the rock-salt TaC(001) / bcc W(110) junction, listed from the bottom up, matched at 5:7 surface cells, strained by up to 0.3%, each crystal's close-packed rows turned from the last one's by 9° by RPBE (remark: the same calculation in r2SCAN missed its lab check; an idealized interface) → adhesion work Wa of W on underlying TaC 2.90 J m⁻²
wurtzite AlN in P63mc, S on N's site by DD-RSH-CAM → nearest-neighbour S–Al distance, charge state +1 2.21 Å, sulfur displacement from the lattice site in the +1 charge state 0.05 Å, nearest-neighbour S–Al distance, charge state 0 2.21 Å, sulfur displacement from the lattice site in the 0 charge state 0.10 Å
the reaction CH3C(CH3)N* + O* → CH3C(CH2)N* + OH* on Ni(111) by RPBE//rev-vdW-DF2 → activation barrier from reactants adsorbed at infinite separation 1.04 eV
GaN, Vac_{Ga}-F_{N} complex, charge +2, spin 3/2, about Cs symmetry, nucleus: Ga with 4 N at 1.93 to 1.94 Å, 1.93 Å from the atom with the most spin, mean of 2 alike, the lower in isotropic coupling's size of 2 such by HSE06 (remark: a state with opposed spins is lower; the ground state is unsure; the isotropic part lacks core polarization) → gallium-69 contact hyperfine constant -35.2 MHz, axial hyperfine coupling constant b of ⁶⁹Ga (with A∥ = a + 2b) -0.35 MHz
β-Si3N4(10-10) with NH2 and NH coverages of 4.5 and 4.5 nm⁻², etch step (*N)3Si(NH2) + HCl(g) → (*N)3SiCl + NH3(g) (HCl replacing NH2), simulation box with 1.32 nm² in-plane area by r2SCAN+rVV10 → energy of the highest occupied state of the initial slab, referenced to vacuum -4.84 eV, vacuum-referenced lowest unoccupied eigenvalue of the slab prior to the step -0.72 eV, top of the slab's occupied states relative to vacuum at the end of the step, with any evolved gas removed -5.14 eV, slab LUMO energy vs. vacuum after reaction, with any gas-phase product removed -0.81 eV
Pca21-phase ZrO2 doped with 6.25% Y and 3.12% Ce (cation-site basis) and containing 1.56% compensating O vacancies (O-site basis), cell and ions relaxed to zero stress, single Zr29Y2CeO63 SQS cell, single-domain state, 1 along the long axis, 3 along P measured from the fluorite phase by LDA (remark: not checked against measurements) → e33 piezoelectric coefficient -1.54 C/m2, e31 piezoelectric coefficient -0.49 C/m2, e32 piezoelectric coefficient -1.59 C/m2, e15 piezoelectric coefficient -0.01 C/m2, e24 piezoelectric coefficient 0.82 C/m2
Si cluster model Si(SiH3)(OH)2-H undergoing Si-H oxidation by peroxyacetic acid in water, 3 additional explicit water molecules, 1 M etchant, stepwise oxidation by r2SCAN-D4/SMD//B3LYP-D4 (remark: this method missed its lab check) → activation free energy at 25 °C (largest rise from the reactants or any earlier minimum) 53.3 kJ/mol, log10(k_Eyring/s⁻¹) per bond at 25 °C with 1 mol/L etchant 3.4
Sb-substituted 4H-SiC (P63mc, dopant concentration 7.6×10²⁰ cm⁻³, 1.56% of C positions), uncharged dopants in a regular array, each on a hexagonal site next to 4 silicon atoms, r2SCAN lattice as before doping, 3m symmetry at the dopant, SOC ignored by r²SCAN (remark: the same calculation in HSE06 missed its lab check; another form is close in energy, and other methods may prefer it) → c-axis optical effective mass of the undoped host at the same electron density in the rigid-band approximation 0.556 m_e, optical effective mass perpendicular to the c axis (undoped host, rigid bands, same electron concentration) 0.375 m_e
Ru(10-15)-adsorbed BH2N(C(CH3)(NCH3))(CH3) by detailed balance with unit sticking on optB88-vdW//rev-vdW-DF2 (remark: the same calculation in rev-vdW-DF2 missed its lab check on binding energies) → log10 k_des (s⁻¹) at 200 °C -16.6, log10 k_des (s⁻¹) at 300 °C -10.1, log10 k_des (s⁻¹) at 400 °C -5.7
the gas-phase dissociation CClI3⁺ (rearranged) → CI3⁺ + Cl by ωB97M-V//ωB97X-D3(BJ) (remark: not checked against measurements) → reaction energy for dissociation at 0 K 1.28 eV
layer of adsorbed CH2CHCH2 on silicon-terminated CoSi2 (111), slab area 1.12 × 10⁻¹⁴ cm² per cell by RPBE//rev-vdW-DF2 (remark: not checked against measurements; the surface itself rearranges; a forced packing, past saturation) → average formation energy per adsorbate at a coverage of 9.0 nm⁻², relative to gas-phase CH4 and H2 4.98 eV
Li atom dissolved interstitially in amorphous Sc2O3, q = +1, cell-to-cell mean by HSE06 on r2SCAN geometries (remark: not checked against measurements; a learned potential made the glass) → barrier for 10 Å migration out of its deepest site 1.32 eV
H adatom on Rh(111) already carrying 7.9 NH species/nm², slab area 1.01 × 10⁻¹⁴ cm² per cell by rev-vdW-DF2 → net charge of the adsorbed species by Bader analysis -0.14 e, ΔWF on adsorption 0.02 eV, highest unscaled harmonic adsorbate frequency ω_max 1158 1/cm
a-InGaZnO4 (cooling rate 3 K/ps), O atom (bonded to 1 In, 1 Ga and 2 Zn at 1.85 to 2.35 Å), melt-quench model no. 7, without defects by r2SCAN with semicore states (remark: such values missed their lab check; a learned potential made the glass) → ¹⁷O C_Q -2.85 MHz
gas-phase dissociative electron attachment e⁻ + TaF4(NHMe) → TaF4 + NHMe⁻ by B2GP-PLYP-D3(BJ)//ωB97X-D3(BJ) (remark: not checked against measurements) → thermochemical threshold at 0 K 3.76 eV
TiPdGe in Pnma, r2SCAN structure, axes b < a < c by PBEsol + Boltzmann transport with a constant mean free path (remark: the same calculation in r2SCAN missed its lab check) → ordinary RH at 295 K (H ∥ a, low-field limit, negative if electron-like) -15.5 ×10⁻¹⁰ m³/C, ordinary RH at 295 K (H ∥ b, low-field limit, negative if electron-like) 84.8 ×10⁻¹⁰ m³/C, low-field ordinary RH (295 K, H ∥ c) 34.7 ×10⁻¹⁰ m³/C, directionally averaged low-field Hall coefficient R0 at T = 295 K 34.7 ×10⁻¹⁰ m³/C
4H-SiC, O_{i}-B_{C} complex, 4H polytype, charge +2, spin 1/2, on the quasi-cubic site of C, about Cs symmetry, nucleus: C with 4 Si at 1.85 to 1.90 Å, 2.87 Å from the atom with the most spin, mean of 2 alike by r2SCAN on HSE06 geometries (remark: in a test radical the isotropic part was over 25% off the all-electron value) → ¹³C Fermi contact term a 7.71 MHz, ¹³C anisotropic hyperfine parameter b (A∥ = a + 2b) 5.15 MHz
WCl6* + SiCl3* -> WCl5* + SiCl4* on Si-terminated tetragonal WSi2 (112) by harmonic transition-state theory on RPBE//rev-vdW-DF2 (remark: a lower path, on which other bonds change too, may exist; a much lower path may exist; DFT didn't follow the whole path; further bonds break past the saddle) → base-10 logarithm of the per-site forward rate constant in s⁻¹ at 200 °C and unit coverages -23.6, base-10 logarithm of the per-site forward rate constant in s⁻¹ at 300 °C and unit coverages -17.4, base-10 logarithm of the per-site forward rate constant in s⁻¹ at 400 °C and unit coverages -13.0, log10 of the reverse rate constant in s⁻¹ at 300 °C, per site at unit coverages -13.9
a free-standing (001) film of 6 cation layers cut from polar orthorhombic (Pca21) HfO2, polar axis c, with 1 × (O replaced by N on the positive face and O replaced by F on the negative face) per 26 Å² cell by one-shot HSE06 on r2SCAN+rVV10 orbitals and geometries (remark: this method missed its lab check; the k-mesh can miss a band edge) → ionisation potential from the bulk valence band maximum at the positively polarised face 8.18 eV, ionization energy from the bulk VBM at the negative polar surface 8.51 eV
gaseous LaCl2I, name: dichloroiodolanthanum by PBE0-D3(BJ)//ωB97X-D3(BJ) (remark: not checked against measurements; probably a little low, as the bonds to iodine come out too short) → E(neutral) − E(anion) with both at the neutral equilibrium geometry 1.50 eV, vertical detachment energy (VDE) of the anion 1.72 eV
OH-terminated α-cristobalite SiO2(101) bearing 4.9 single Si–OH groups per square nanometer, C atom (in C6H20HfN3O3Zr; bonded to 3 H and N; one of 6 alike) of the adsorbed product of the step Zr-O-H* + Hf(NMe2)4 → Zr-O-Hf(NMe2)3* + HNMe2 (earlier: ZrCl4 binds at O-H and loses Cl as HCl, then H2O replaces the grafted group's Cl with OH, releasing HCl (three times)), adsorbed at an areal density of 0.61/nm² by HSE06 ΔSCF on r2SCAN+rVV10 geometries (remark: its lab check passed, but had no case like this; the product may have lower forms) → C 1s binding energy (referenced to the vacuum level of the adsorbate-free surface, calibrated to one measured line) 290.77 eV
polar o-HfO2 with 6.25% of the cations replaced by In and 1.56% of the O sites left vacant as compensation, no applied stress, one SQS realization with cell contents Hf30In2O63 by r2SCAN+rVV10 (remark: not checked against measurements) → VRH bulk modulus 225 GPa, shear modulus G (VRH) 112 GPa
gas-phase negative ion formation via e⁻ + ZrOBr2 → ZrOBr⁻ + Br by ωB97M-V//ωB97X-D3(BJ) (remark: not checked against measurements; spin-contaminated) → thermochemical threshold at 0 K 2.81 eV
fcc Ir(100) with 0.75 ML of Ir adatoms on random lattice sites, 2-sample average, 118 Å² lateral cell by r²SCAN (remark: not checked against measurements) → k∥-conserving fraction of electron reflection 0.35, electron interband reflection coefficient 0.44